DFT results

Q: What does ωB97M-V//PBE0-D3(BJ) give for the gas-phase reaction Ga(NEtMe)3 + H2O → Ga(NEtMe)2(OH) + HNEtMe (remark: not checked against measurements; the saddle lies below the separated products; the reactants first form a complex; the barrier from the reactants' complex may be much higher)?
A: The activation enthalpy at 298 K (one step, from separated reactants) is -27.7 kJ/mol, the Gibbs energy of activation at 298 K and 1 bar (one step, from separated reactants) is 21 kJ/mol, the Gibbs energy of activation at 500 K and 1 bar (one step, from separated reactants) is 55 kJ/mol and the Gibbs energy of activation at 700 K and 1 bar (one step, from separated reactants) is 88 kJ/mol.

Task: estimate the DD-PBE0 result for a-In-Zn-O (In:Zn = 1:1) containing an O_i defect (site with a peroxide configuration at q = 0, O–Zn = 2.02 Å and O–In = 2.24 Å on one O, O–In = 2.19 and 2.32 Å on the other) (remark: a learned potential made the glass; not checked against measurements, and a related check on crystals missed; a single hole may be bound too weakly; one site in one model; includes a lasting rearrangement of the glass).
Answer: transition level below conduction band (0/-1) 0.04 eV, transition level below conduction band (-1/-2) 1.31 eV, transition level above valence band (0/-1) 2.52 eV and transition level above valence band (-1/-2) 1.24 eV

Task: estimate the binary-encounter-Bethe (BEB) theory on Hartree-Fock orbitals with an ωB97M-V threshold result for gaseous IrO2I2 (name: diiododioxoiridium) (remark: not checked against measurements; its ionization threshold is unsure; Hartree-Fock's electronic state may differ from DFT's).
Answer: peak total electron-impact ionization cross section 15.9 Å² and electron energy at the peak of the ionization cross section 69 eV

Task: estimate the HSE06 on r²SCAN+rVV10 geometries result for a free-standing (111) film of 3 cation layers cut from polar orthorhombic (Pca21) HfO2 (polar axis c, bare) (remark: not checked against measurements; includes the effect of the field from its faces' net charge).
Answer: excess energy per surface area (mean of both faces, relative to the crystal) 1.285 J/m² and energy relative to the bulk monoclinic (P21/c) phase 672.8 meV per cation

Q: What does optB88-vdW//r²SCAN+rVV10 give for tricarbonyl(trimethylenemethane)ruthenium adsorbed on a full inhibitor layer of ethanol (bound by EtOH → C2H5O* + ½ H2; 4.2 per nm²) on bare Pt(111) (1.67 nm² cell) (remark: not checked against measurements; the reference layer relaxed to a lower form)?
A: The molecular adsorption energy (negative if bound) is -0.58 eV.

Q: What does DFT (r2SCAN) give for Mg on Li's site in ferroelectric LiTaO3 (space group R3c)?
A: The distance from the Mg atom to its nearest neighbour, O (charge 0) is 2.00 Å and the displacement of the Mg atom from the lattice site (charge 0) is 0.07 Å.

Q: What does ωB97X-D3(BJ) give for gaseous CHBrI2 (name: bromodiiodomethane)?
A: The I-C-I angle is 112 degrees.

Q: What does transition-state theory on rev-vdW-DF2//r²SCAN+rVV10 give for the etch step *WO2 + *O → WO3(g) (the W is an adatom, and takes O from the terrace) on W(110) with a terrace O coverage of 0.9 nm⁻² (1.13 nm² supercell) (remark: not checked against measurements; a higher saddle may lie on the way; the products lie above the transition state)?
A: The log10 of the rate constant of crossing the barrier in s⁻¹ (25 °C) is -5.9, the log10 of the rate constant of crossing the barrier in s⁻¹ (250 °C) is 2.4 and the log10 of the rate constant of crossing the barrier in s⁻¹ (600 °C) is 6.8.

Task: estimate the B2GP-PLYP-D3(BJ)//ωB97X-D3(BJ) result for the gas-phase dissociation Mg(NH2)(OtBu) → Mg(OtBu) + NH2 (remark: not checked against measurements).
Answer: bond dissociation energy at 0 K 3.49 eV

Q: What does r²SCAN+rVV10 give for diffusion of the Si self-interstitial along the coincidence interface of Pnma NiSi(010) with two sheets of graphene (lattice-matched at 4:21 surface cells with a 12.6° twist, mismatch strain of 2.4% and 1% taken up by graphene) (remark: the same calculation in r2SCAN missed its lab check; an idealized interface)?
A: The migration barrier (along [100]) is 0.67 eV and the migration barrier (along [00-1]) is 0.67 eV.

Q: What does HSE06 on r²SCAN+rVV10 geometries give for AlN constrained to the flat-layered hexagonal structure with Y (16.7% of total cations) progressively filling consecutive cation layers stacked along [0001] (fully relaxed Al₄₀Y₈N₄₈ supercell) (remark: not checked against measurements)?
A: The energy relative to the wurtzite phase is 227.3 meV per formula unit.

Q: What does r²SCAN+rVV10 give for bis(tert-butylimido)bis(dimethylamido)molybdenum adsorbed on a full inhibitor layer of 3-hexyne (bound by hexyne → C6H9* + ½ H2; 3.3 per nm²) on bare molybdenum(110) (surface cell area 1.54 nm²)?
A: The shortest distance from the molecule's Mo to an inhibitor's H is 3.20 Å, the height of the precursor's Mo above the undisturbed layer's top heavy atom is 4.0 Å and the net Bader charge of the adsorbed molecule is 0.01 e.

Q: What does rev-vdW-DF2 give for Ti(CH₃)Br₃ adsorbed on the Al-terminated Al₃Ti(110) surface?
A: The net Bader charge on the adsorbate is -1.61 e, the work function change on adsorption (one adsorbate per 1.4 nm²) is 0.12 eV and the highest harmonic wavenumber of the adsorbate is 2995 cm-1.

Task: estimate the LAK on r²SCAN geometries result for an O atom (bonded to 4 In at 2.07 to 2.38 Å) in a-In–Ga–Zn–O with cation ratio In:Ga:Zn = 4:1:1 (non-defective cell, melt-quench realization 4) (remark: such values missed their lab check; a learned potential made the glass).
Answer: quadrupole coupling C_Q of ¹⁷O -2.71 MHz

Q: What does r²SCAN (VASP) give for Sb_C at the (111) intrinsic stacking fault in C (space group Fd-3m, cubic) (in the q = +1 charge state)?
A: The Bader charge of Sb (on the site nearest the fault plane) is 1.9 e, the shortest Sb-C distance (on the site nearest the fault plane) is 1.887 Å, the displacement of Sb off its site (on the site nearest the fault plane) is 0.02 Å, the Bader charge of Sb (far from the fault) is 1.9 e, the shortest Sb-C distance (far from the fault) is 1.877 Å and the displacement of Sb off its site (far from the fault) is 0.01 Å.

Task: estimate the DFT (r2SCAN) result for a Ga atom (bonded to 4 O; 2.77 Å from the defect) at interstitial H (charge +1; as a hydroxyl; nearest metals Ga at 2.5 Å, Ga at 2.5 Å, Ga at 2.7 Å, Ga at 2.8 Å and Ga at 3.1 Å) in amorphous InGaO_x (In/Ga = 1/5) (remark: not checked against measurements; a learned potential made the glass; without the cell's charged background, about 0.2 eV higher per unit of positive charge; with the core hole its sign may differ).
Answer: initial-state Ga 1s binding-energy shift (relative to its element's mean in the defect-free film) 0.22 eV and initial-state Ga 1s binding-energy shift (relative to the same atom without the defect) 0.10 eV

Task: estimate the HSE06-D3//r²SCAN+rVV10 result for Cl₂ on hydroxylated h-La₂O₃(0001) (10.0 OH/nm²) (non-dissociative adsorption, θ = 0.83 nm⁻²) (remark: not checked against measurements; one of several forms of this termination; the surface is metastable, as it has a lower form; at best metastable, as a reacted form is lower in r2SCAN+rVV10; a bond of the surface opens).
Answer: adsorption energy (negative if bound) -0.75 eV

Q: What does HISS give for the P_Si-V_O complex in quartz (SiO₂) (space group P3₂21, trigonal) (μ_tot(q = +3) = 0 μB, μ_tot(q = +2) = 1 μB, q = +3 in a metastable atomic configuration) (remark: the pair isn't bound at some charges; an unsure charge correction; this method missed its lab check)?
A: The transition level above valence band (+3/+2) is 0.96 eV and the transition level below conduction band (+3/+2) is 8.02 eV.

Q: What does DFT (r2SCAN) give for the fcc Rh(111)/CsCl-type NiAl(110) interface (stacking listed from the bottom, 13:7 coincidence supercell, up to 0.8% strain, close-packed rows aligned) (remark: an idealized interface)?
A: The net Bader charge per area of the lower Rh is -6.7 e/nm² and the net Bader charge per area of the upper NiAl is 6.7 e/nm².

Q: What does r²SCAN on r²SCAN+rVV10 geometries give for the reaction Si-N + HF → Si-F + H-N of one molecule with one Si-N bond in hydrogenated a-SiCN containing 21 atom % H (Si₄₆N₃₂C₂₆H₂₈ supercell) (mean of representative bonds, n = 2) (remark: barely checked against measurements; the glass is a bond-switching model; this glass's gap and easiest reactions may be those of defects; probably about 0.2 eV too low, to judge by coupled cluster on molecules; many such bonds gave no path; at some sites the attacked bond doesn't fully break; at some sites a higher saddle may lie on the way)?
A: The transition-state energy (relative to the free gas and the empty glass) is 1.10 eV and the activation barrier (from the molecule's lowest state beside the bond) is 1.50 eV.

Task: estimate the r²SCAN on r²SCAN+rVV10 geometries result for a C atom (in C2H6N; bonded to 3 H and N; 1.5 Å above the adsorbate-free surface's top heavy atom) of the adsorbed product of the step SiMe3(NMe2) → SiMe3* + NMe2* on bare monoclinic ZrO2(-111) (coverage 0.75 per nm²) (remark: the product may have lower forms).
Answer: Bader charge of C (ground state) 0.32 e, Bader charge of C (with the core hole, counting its charge) -0.79 e and adsorbate's gain of Bader electrons with the core hole (which overstates the charge transfer) 0.21

Task: estimate the hybrid DFT (HSE06) result for the point defect As_O in argutite (GeO₂) (remark: an unsure finite-size correction; the host's gap may be too narrow; not checked against measurements).
Answer: transition level above valence band (+5/+3) 1.93 eV and transition level below conduction band (+5/+3) 1.88 eV

Task: estimate the r²SCAN+rVV10//rev-vdW-DF2 result for adsorbed SiClF on the Ni-terminated (100) surface of δ-Ni₂Si (axis convention b < a < c) (remark: the same calculation in rev-vdW-DF2 missed its lab check).
Answer: formation energy (against HF(g), SiH4(g), HCl(g) and H2(g)) -3.49 eV

Task: estimate the scalar-relativistic r²SCAN result for the Li–Pt pair (neutral atoms, isolated) (lowest-lying state found, measured from the free-atom dissociation limit) (remark: not checked against measurements; lacks spin-orbit coupling, which matters here).
Answer: interaction energy (1.3 Å apart) 5.344 eV, interaction energy (1.4 Å apart) 2.766 eV, interaction energy (1.5 Å apart) 1.093 eV, interaction energy (1.6 Å apart) -0.081 eV and interaction energy (1.8 Å apart) -1.948 eV

Q: What does rev-vdW-DF2 with HSE06 band edges give for interstitial As in MgO (space group Fm-3m) (with the pure elements as reservoirs) (remark: a lower state may be missing; not checked against measurements)?
A: The formation energy with Fermi level in mid gap is 11.09 eV and the most stable charge with Fermi level in mid gap is 1 e.

Task: estimate the RPBE//rev-vdW-DF2 result for adsorbed HCp on the (111) surface of Al₃Sc terminated by both aluminum and scandium (remark: the same calculation in rev-vdW-DF2 missed its lab check).
Answer: adsorption energy (negative if bound) -0.12 eV and formation energy (against CH4(g) and H2(g)) 6.38 eV

Q: What does ωB97X-D3(BJ) give for gaseous TeH(SH) (name: hydrido(sulfanyl)tellurium)?
A: The Te-H distance (center to ligand) is 1.655 Å, the Te-S distance is 2.363 Å and the H-Te-S angle is 96 degrees.

Task: estimate the DFT (r2SCAN) result for a Zn atom (bonded to 3 O and 1 H; to 4 O without the defect; 2.24 Å from the defect) at an O vacancy holding one H (charge -1; as H on metal; the missing O was bonded to 1 Ga and 2 Zn; nearest metals Ga at 1.8 Å, Zn at 2.3 Å, Zn at 2.7 Å, In at 3.1 Å and Ga at 3.8 Å) in InGaZnO₄ in a low-density amorphous state at 4.75 g/cm³ (remark: such values missed their lab check; a learned potential made the glass; metals trap two of the electrons, and in HSE06 such forms are almost never as stable as charge +1).
Answer: quadrupole coupling C_Q of ⁶⁷Zn 47.7 MHz and field-gradient asymmetry η 0.61

Q: What does transition-state theory on ωB97M-V//r²SCAN+rVV10 give for the reaction NH3(g) → NH2* + H* (dissociative adsorption) at neighbouring atoms of two dimers in one row (bare Si and bare Si) on otherwise H-covered Si(001)-2×1 (2.36 nm² cell) (remark: r2SCAN+rVV10 missed its lab check on barriers)?
A: The log10 of the rate constant of crossing the barrier in s⁻¹ (from the adsorbed state, 400 °C) is 9.1, the log10 of the rate constant of crossing the barrier in s⁻¹ (from the adsorbed state, 600 °C) is 9.9, the log10 of the rate constant of crossing the barrier in s⁻¹ (from the adsorbed state, 800 °C) is 10.4 and the log10 of the rate constant of crossing the barrier in s⁻¹ (from the adsorbed state, 1000 °C) is 10.8.

Task: estimate the LC-ωPBE-D3(BJ)/SMD//B3LYP-D4 result for the aqueous cleavage of the Si-O bond of Si(OSiH3)(OH)F-OSiH3 (a cluster model of SiO2) by acid hydrolysis with H3O⁺ (3 further explicit waters, etchant at 1 mol/L, associative path) (remark: this method missed its lab check; the change with temperature is unreliable; probably too high, as the hydronium must stay beside the bond).
Answer: log10 of the Eyring rate per bond in s⁻¹ (80 °C, 1 mol/L of etchant) -1.3 and log10 of the Eyring rate per bond in s⁻¹ (160 °C, 1 mol/L of etchant) -0.7

Task: estimate the r²SCAN on r²SCAN+rVV10 geometries result for an O atom (in a molecule with no bond to the surface; bonded to H and C; accepting an H bond from O, donating an H bond to O) of intact adsorbed hexafluoroacetylacetone (enol) on hydroxylated α-Al₂O₃(0001) surface with 15.3 bridging OH groups per nm² (θ = 0.73 nm⁻²) (remark: at best metastable, as a reacted form is lower).
Answer: Bader charge of O (ground state) -1.20 e

Q: What does rev-vdW-DF2 give for the loss of one F atom from adsorbed AlH(CH₃)₂F to the Al/Ir-terminated IrAl(110) surface, leaving AlH(CH₃)₂* and F*?
A: The Al-F distance in the transition state (breaking bond) is 2.71 Å, the magnitude of the transition state's imaginary frequency (rigid slab) is 123 cm-1, the net Bader charge on the adsorbate in the transition state is -0.40 e and the zero-point correction to the forward barrier is -0.06 eV.